Calculated properties

compound, symmetry, system, method, largest on-site spin moment [μ_B]
rhombohedral CoFe (11-20) surface, R-3m, t_film = 6.2 Å, GGA-PBEsol, 2.889